* amorphous gallium-zinc oxide (1:2 Ga:Zn), H atom (neighbours Ga at 1.52 Å (which has 3 O), Zn at 2.23 Å (4 O); nearest O at 2.11 and 2.54 Å) at interstitial H (charge -1; as H on metal; nearest metals Ga at 1.5 Å, Zn at 2.2 Å, Zn at 2.3 Å, Zn at 2.9 Å and Zn at 3.4 Å): HSE06 on r²SCAN geometries (remark: such values missed their lab check, which had only other elements; a learned potential made the glass; usually not the lowest form at this charge) ²H QCC (C_Q) 0.079 MHz, electric field gradient asymmetry parameter 0.09
* amorphous multicomponent oxide with In, Ga and Zn cations in a mole ratio of 5:1:6, H atom (neighbours Zn at 1.65 Å (which has 4 O), In at 1.89 Å (5 O); nearest O at 2.55 and 2.68 Å) at an O vacancy holding two H (charge +2; as one H on metal and a hydroxyl; the missing O was bonded to 1 In and 3 Zn; nearest metals Zn at 1.8 Å, In at 2.0 Å, Zn at 2.4 Å, Zn at 2.4 Å and In at 3.6 Å): HSE06 on r²SCAN geometries (remark: such values missed their lab check, which had only other elements; a learned potential made the glass; includes a lasting rearrangement of the glass) ²H QCC (C_Q) 0.056 MHz, electric field gradient asymmetry parameter 0.60
* amorphous indium-gallium oxide (1:1 In:Ga), H atom (of a hydroxyl; nearest O at 0.979 and 1.97 Å; its O has In at 2.13 Å (which has 5 O), In at 2.26 Å (6 O), In at 2.56 Å (6 O)) at interstitial H (charge -1; as a hydroxyl; nearest metals In at 2.7 Å, In at 2.7 Å, Ga at 2.9 Å, In at 3.0 Å and In at 3.0 Å): r²SCAN (remark: such values missed their lab check, which had only other elements; a learned potential made the glass; metals trap two of the electrons, and in HSE06 such forms are almost never as stable as charge +1) ²H QCC (C_Q) 0.254 MHz, electric field gradient asymmetry parameter 0.04
* amorphous In-Ga-Zn oxide (In:Ga:Zn = 1:3:6), H atom (neighbours Zn at 1.64 Å (which has 3 O), Zn at 1.69 Å (3 O); nearest O at 2.43 and 2.52 Å) at interstitial H (charge -1; as H on metal; nearest metals Zn at 1.6 Å, Zn at 1.7 Å, Ga at 2.3 Å, Zn at 2.9 Å and Zn at 3.0 Å): HSE06 on r²SCAN geometries (remark: such values missed their lab check, which had only other elements; a learned potential made the glass; usually not the lowest form at this charge) ²H QCC (C_Q) 0.053 MHz, electric field gradient asymmetry parameter 0.88